DFT results

When ReCoAl2 (No. 225) is calculated with DFT-r2SCAN, the maximum magnetic moment on an individual atom is 0.63 μB, the μ_0M_s is 0.17 T, the magnitude of the spin polarization at the Fermi level is 54 % and the FM stabilisation energy against the most favourable competing order is 30 meV per magnetic atom.